DFT results

Task: estimate the r²SCAN result for zirconium at the gallium position neighboring an oxygen vacancy in monoclinic Ga2O3 (with the Ga site 6-coordinated by O (⟨d⟩ = 2.00 Å) and the O site 3-coordinated by Ga (⟨d⟩ = 1.87 Å), net spin moment 0 μ_B at q = +1, 1 μ_B at q = 0) (remark: the pair isn't bound at some charges; one charge would lose its carrier to a band; such values missed their lab check).
Answer: relaxation energy (charge +1, from the geometry of charge 0) 1.14 eV, Huang Rhys factor (charge +1, from the geometry of charge 0) 47, effective phonon energy (charge +1, along the +1/0 configuration coordinate) 19 meV and effective phonon energy (charge 0, along the +1/0 configuration coordinate) 25 meV

Q: What does DD-r2SCAN give for magnesium at the gallium position neighboring zinc at the gallium position in gallium nitride GaN (spin state with total moment 1 μB for defect charge -1 and 0 μB for defect charge -2) (remark: the pair isn't bound at some charges; such values missed their lab check)?
A: The relaxation energy (charge -1, from the geometry of charge -2) is 0.44 eV, the Huang Rhys factor (charge -1, from the geometry of charge -2) is 11, the effective phonon energy (charge -1, along the -1/-2 configuration coordinate) is 33 meV, the relaxation energy (charge -2, from the geometry of charge -1) is 0.60 eV, the Huang Rhys factor (charge -2, from the geometry of charge -1) is 13 and the effective phonon energy (charge -2, along the -1/-2 configuration coordinate) is 39 meV.

Task: estimate the HSE06 result for manganese at the aluminum position in aluminum nitride AlN (spin state with total moment 2 μB for defect charge +2 and 3 μB for defect charge +1) (remark: such values missed their lab check).
Answer: relaxation energy (charge +2, from the geometry of charge +1) 0.78 eV, Huang Rhys factor (charge +2, from the geometry of charge +1) 10, effective phonon energy (charge +2, along the +2/+1 configuration coordinate) 67 meV, relaxation energy (charge +1, from the geometry of charge +2) 0.89 eV, Huang Rhys factor (charge +1, from the geometry of charge +2) 12 and effective phonon energy (charge +1, along the +2/+1 configuration coordinate) 67 meV

Q: What does r²SCAN give for gallium at a substitutional site neighboring nickel in an interstitial position in Si (spin state with total moment 1 μB for defect charge 0 and 0 μB for defect charge -1) (remark: such values missed their lab check)?
A: The relaxation energy (charge 0, from the geometry of charge -1) is 0.08 eV, the Huang Rhys factor (charge 0, from the geometry of charge -1) is 5.6, the effective phonon energy (charge 0, along the 0/-1 configuration coordinate) is 14 meV, the relaxation energy (charge -1, from the geometry of charge 0) is 0.08 eV, the Huang Rhys factor (charge -1, from the geometry of charge 0) is 5.8 and the effective phonon energy (charge -1, along the 0/-1 configuration coordinate) is 14 meV.

Task: estimate the HSE06 result for lanthanum at the hafnium position in hafnium zirconium oxide HfZrO4 (Pc, #7) (spin state with total moment 1 μB for defect charge 0 and 0 μB for defect charge -1) (remark: the same atoms are lower as another defect; from an extrapolated curve; such values missed their lab check).
Answer: relaxation energy (charge 0, from the geometry of charge -1) 1.06 eV and Huang Rhys factor (charge 0, from the geometry of charge -1) 32

Q: What does HISS give for Y on Hf's site next to interstitial H in monoclinic HfO2 (P21/c) (net spin 0 μB at charge 0 and 1 μB at charge -1) (remark: one charge is never the lowest (negative U); such values missed their lab check)?
A: The relaxation energy (charge 0, from the geometry of charge -1) is 1.14 eV, the Huang Rhys factor (charge 0, from the geometry of charge -1) is 29, the effective phonon energy (charge 0, along the 0/-1 configuration coordinate) is 34 meV and the effective phonon energy (charge -1, along the 0/-1 configuration coordinate) is 31 meV.

Q: What does HSE06 give for germanium at the silicon position neighboring magnesium at the silicon position in 4H-CSi (P63mc, #186) (first defect on the hexagonal (h) and second on the cubic (k) Si site, net magnetic moment 2 μB when the charge is 0 and 1 μB when it is -1) (remark: the pair isn't bound at some charges; such values missed their lab check)?
A: The relaxation energy (charge 0, from the geometry of charge -1) is 0.29 eV, the Huang Rhys factor (charge 0, from the geometry of charge -1) is 4.1, the effective phonon energy (charge 0, along the 0/-1 configuration coordinate) is 60 meV, the relaxation energy (charge -1, from the geometry of charge 0) is 0.32 eV, the Huang Rhys factor (charge -1, from the geometry of charge 0) is 4.2 and the effective phonon energy (charge -1, along the 0/-1 configuration coordinate) is 66 meV.

Q: What does HISS give for manganese at the hafnium position in hafnon (HfO4Si) (spin state with total moment 3 μB for defect charge 0 and 4 μB for defect charge -1) (remark: such values missed their lab check)?
A: The relaxation energy (charge 0, from the geometry of charge -1) is 1.29 eV, the Huang Rhys factor (charge 0, from the geometry of charge -1) is 25, the effective phonon energy (charge 0, along the 0/-1 configuration coordinate) is 44 meV, the relaxation energy (charge -1, from the geometry of charge 0) is 1.52 eV, the Huang Rhys factor (charge -1, from the geometry of charge 0) is 41 and the effective phonon energy (charge -1, along the 0/-1 configuration coordinate) is 32 meV.

Q: What does HISS give for beryllium at the aluminum position in corundum (Al2O3) (spin state with total moment 2 μB for defect charge +1 and 1 μB for defect charge 0) (remark: such values missed their lab check)?
A: The relaxation energy (charge +1, from the geometry of charge 0) is 1.50 eV, the Huang Rhys factor (charge +1, from the geometry of charge 0) is 22, the effective phonon energy (charge +1, along the +1/0 configuration coordinate) is 62 meV, the relaxation energy (charge 0, from the geometry of charge +1) is 1.62 eV, the Huang Rhys factor (charge 0, from the geometry of charge +1) is 22 and the effective phonon energy (charge 0, along the +1/0 configuration coordinate) is 66 meV.

Q: What does HISS give for C on Si's site in beta-Si3N4 (P63/m) (net spin 1 μB at charge +1 and 0 μB at charge 0) (remark: such values missed their lab check)?
A: The relaxation energy (charge 0, from the geometry of charge +1) is 1.74 eV.